DFT results

Ni₃AgSb₂Bi (Cm)
functional: BLYP
average DOS within approximately ±0.2 eV of the Fermi level: 0.451 states/eV per atom

TiAl₂ (Cmcm), in the TiSi₂ lattice
functional: OFR2
average DOS within approximately ±0.2 eV of the Fermi level: 0.513 states/eV per atom

Nb₂Cu (P6₃/mmc), under 20 GPa
functional: mBEEF
average DOS within approximately ±0.2 eV of the Fermi level: 0.784 states/eV per atom

HfZrZn₂Ga₄ (I4/mmm), biaxially strained by +0.5% in the (110) plane
functional: BLYP
average DOS within approximately ±0.2 eV of the Fermi level: 0.281 states/eV per atom